PBE with saddles run on silver alloyed with 0.2% bismuth (Σ5(100) twist GBs, grain size d = 80 nm) finished: activation energy of silver at the annealed coverage = 0.585 eV, solute left in the grains = 0.163 at%, segregation energy = -0.337 eV
PBE saddles and defect formation energies, linear in coverage run on Ag with 0.12% Bi, 80 nm grains and Σ5(100) twist boundaries finished: activation energy of silver at the annealed coverage = 0.593 eV